Calculated properties

r2SCAN with independent particles and HSE06's gap, where absorption reaches 1 per μm gives LuNbO$_3$ in Pnma (remark: by direct transitions alone, 0.16 eV above the indirect gap) an absorption onset (α = 1 μm⁻¹) of 1.55 eV.
r2SCAN with independent particles and HSE06's gap, where absorption reaches 1 per μm predicts that Ge2Se3 in Cmcm (remark: by direct transitions alone, 0.40 eV above the indirect gap) has an absorption onset (α = 1 μm⁻¹) of 1.93 eV.
r2SCAN with independent particles and HSE06's gap, where absorption reaches 1 per μm predicts that TlInGaI$_3$ in P2$_1$/m (gap: HSE06, wavelength: 589, thickness: 500) (remark: by direct transitions alone, 0.21 eV above the indirect gap) has an absorption onset (α = 1 μm⁻¹) of 2.22 eV.
r2SCAN with independent particles and HSE06's gap, where absorption reaches 1 per μm gives CuAlAs$_4$ in P4$_1$ (gap: HSE06, wavelength: 589, thickness: 500) (remark: by direct transitions alone, 0.42 eV above the indirect gap) an absorption onset (α = 1 μm⁻¹) of 1.60 eV.
r2SCAN+rVV10 with independent particles and HSE06's gap, where absorption reaches 1 per μm gives ordered Rb$_{0.5}$K$_{0.5}$Te in Pbam (remark: by direct transitions alone, 0.40 eV above the indirect gap) an absorption onset (α = 1 μm⁻¹) of 1.18 eV.
r2SCAN+rVV10 with independent particles and HSE06's gap, where absorption reaches 1 per μm gives InS (indium monosulfide) in P6$_3$/mmc an absorption onset (α = 1 μm⁻¹) of 1.77 eV.
r2SCAN with independent particles and HSE06's gap, where absorption reaches 1 per μm gives ZnGa$_4$Se$_5$ in P$\bar{3}$m1 an absorption onset (α = 1 μm⁻¹) of 1.73 eV.
r2SCAN with independent particles and HSE06's gap, where absorption reaches 1 per μm predicts that Ga6TeSe4S4 in Pmmn (remark: by direct transitions alone, 0.44 eV above the indirect gap) has an absorption onset (α = 1 μm⁻¹) of 1.84 eV.
r2SCAN+rVV10 with independent particles and HSE06's gap, where absorption reaches 1 per μm gives Li$_2$Sr$_5$Ca$_{10}$Si$_4$S$_{18}$ in R$\bar{3}$m an absorption onset (α = 1 μm⁻¹) of 1.50 eV.
r2SCAN with independent particles and G0W0's gap, where absorption reaches 1 per μm predicts that α-dysprosium(III) sulfide (gap: G0W0, wavelength: 589, thickness: 500) (remark: 0.55 eV above the gap) has an absorption onset (α = 1 μm⁻¹) of 2.47 eV.
r2SCAN+U with independent particles and r2SCAN+U's gap, where absorption reaches 1 per μm gives SrLaMoTcO$_6$ in P2$_1$ (remark: by direct transitions alone, 0.45 eV above the indirect gap) an absorption onset (α = 1 μm⁻¹) of 1.24 eV.
r2SCAN with independent particles and HSE06's gap, where absorption reaches 1 per μm gives RbSc$_2$TaO$_6$ in R$\bar{3}$ (gap: HSE06, wavelength: 589, thickness: 500) (remark: by direct transitions alone, 0.18 eV above the indirect gap) an absorption onset (α = 1 μm⁻¹) of 6.17 eV.
r2SCAN with independent particles and HSE06's gap, where absorption reaches 1 per μm predicts that Cu$_4$Mg$_2$HfTiO$_8$ in C2 (gap: HSE06, wavelength: 589, thickness: 500) (remark: by direct transitions alone, 0.08 eV above the indirect gap) has an absorption onset (α = 1 μm⁻¹) of 2.94 eV.
r2SCAN with independent particles and HSE06's gap, where absorption reaches 1 per μm gives Pb$_2$ScNbO$_6$ (lead scandium niobate) in R3 (remark: by direct transitions alone, 0.06 eV above the indirect gap) an absorption onset (α = 1 μm⁻¹) of 4.10 eV.
r2SCAN with independent particles and G0W0's gap, where absorption reaches 1 per μm predicts that CaMg$_2$P$_2$ in P$\bar{3}$m1 (remark: by direct transitions alone, 1.00 eV above the indirect gap) has an absorption onset (α = 1 μm⁻¹) of 3.62 eV.
r2SCAN with independent particles and HSE06's gap, where absorption reaches 1 per μm predicts that Tl$_4$MgNb$_2$O$_8$ in P$\bar{3}$1m (remark: by direct transitions alone, 0.28 eV above the indirect gap) has an absorption onset (α = 1 μm⁻¹) of 3.48 eV.
r2SCAN+rVV10 with independent particles and HSE06's gap, where absorption reaches 1 per μm predicts that K2Te2 in Pbam (remark: by direct transitions alone, 0.69 eV above the indirect gap) has an absorption onset (α = 1 μm⁻¹) of 1.63 eV.
r2SCAN+rVV10 with independent particles and HSE06's gap, where absorption reaches 1 per μm predicts that Ga$_5$As$_5$H$_5$IBr$_4$ in Pmn2$_1$ has an absorption onset (α = 1 μm⁻¹) of 2.85 eV.
r2SCAN with independent particles and HSE06's gap, where absorption reaches 1 per μm gives Tl$_2$BeSiS$_4$ in C2 an absorption onset (α = 1 μm⁻¹) of 3.23 eV.
r2SCAN with independent particles and HSE06's gap, where absorption reaches 1 per μm gives Li5Nb5WO18 in P1 (gap: HSE06, wavelength: 546, thickness: 500) an absorption onset (α = 1 μm⁻¹) of 5.42 eV.
r2SCAN with independent particles and HSE06's gap, where absorption reaches 1 per μm predicts that AgUS$_3$ in C2/m has an absorption onset (α = 1 μm⁻¹) of 1.40 eV.
r2SCAN with independent particles and HSE06's gap, where absorption reaches 1 per μm gives ordered Sn$_{0.125}$Ge$_{0.875}$B$_3$ in Cm (gap: HSE06, wavelength: 589, thickness: 500) (remark: by direct transitions alone, 0.78 eV above the indirect gap) an absorption onset (α = 1 μm⁻¹) of 2.55 eV.
an independent-particle absorption spectrum (r2SCAN+rVV10, shifted to HSE06's gap) gives Ga$_2$Te$_5$ (digallium pentatelluride) in I4/m (remark: by direct transitions alone, 0.10 eV above the indirect gap) an absorption onset (α = 1 μm⁻¹) of 1.61 eV.
r2SCAN+rVV10 with independent particles and HSE06's gap, where absorption reaches 1 per μm gives ordered Cd$_{0.5}$Zn$_{0.5}$Te in I$\bar{4}$2d an absorption onset (α = 1 μm⁻¹) of 1.93 eV.
r2SCAN+D4 with independent particles and HSE06's gap, where absorption reaches 1 per μm gives Ga$_2$Ge$_2$TeSe in R3m an absorption onset (α = 1 μm⁻¹) of 1.01 eV.
r2SCAN+rVV10 with independent particles and HSE06's gap, where absorption reaches 1 per μm gives SnNbO$_4$ in Cm (remark: by direct transitions alone, 0.42 eV above the indirect gap) an absorption onset (α = 1 μm⁻¹) of 2.31 eV.
r2SCAN+D4 with independent particles and HSE06's gap, where absorption reaches 1 per μm predicts that GeSe$_2$ (germanium diselenide) in Ibam (remark: by direct transitions alone, 0.80 eV above the indirect gap) has an absorption onset (α = 1 μm⁻¹) of 2.71 eV.
r2SCAN+U with independent particles and r2SCAN+U's gap, where absorption reaches 1 per μm gives Sr2OsMoO6 in P21/c (remark: by direct transitions alone, 0.35 eV above the indirect gap) an absorption onset (α = 1 μm⁻¹) of 1.17 eV.
r2SCAN with independent particles and HSE06's gap, where absorption reaches 1 per μm predicts that Sb$_4$B$_2$O$_9$ in P2$_1$ (gap: HSE06, wavelength: 589, thickness: 500) (remark: by direct transitions alone, 0.23 eV above the indirect gap) has an absorption onset (α = 1 μm⁻¹) of 4.79 eV.
r2SCAN with independent particles and HSE06's gap, where absorption reaches 1 per μm predicts that WSe$_2$ (tungsten diselenide) in P6$_3$/mmc (remark: by direct transitions alone, 0.92 eV above the indirect gap) has an absorption onset (α = 1 μm⁻¹) of 2.13 eV.
r2SCAN with independent particles and G0W0's gap, where absorption reaches 1 per μm predicts that Mg$_2$Ti$_3$O$_8$ in P$\bar{1}$ (gap: G0W0, wavelength: 589, thickness: 500) (remark: by direct transitions alone, 0.17 eV above the indirect gap) has an absorption onset (α = 1 μm⁻¹) of 5.67 eV.
r2SCAN with independent particles and HSE06's gap, where absorption reaches 1 per μm gives ordered Sr$_{0.5}$Ca$_{0.5}$O$_2$ in C2/m (gap: HSE06, wavelength: 589, thickness: 500) an absorption onset (α = 1 μm⁻¹) of 5.09 eV.